Computed values

Within PBEsol, Y<sub>2</sub>PF<sub>3</sub> [No. 65] (at 2 GPa) (remark: doubtful: two programs disagree under PBEsol) is found to have a lowest optical phonon at the zone centre (negative if imaginary) of -74.68 cm⁻¹.